Calculated properties

amorphous In-Zn-O with In:Zn = 1:5, Zn atom (bonded to 4 O at 1.94 to 2.05 Å), non-defective cell, melt-quench realization 4 by r2SCAN meta-GGA (remark: such values missed their lab check; a learned potential made the glass) => quadrupole coupling C_Q of ⁶⁷Zn 15.2 MHz, field-gradient asymmetry η 0.53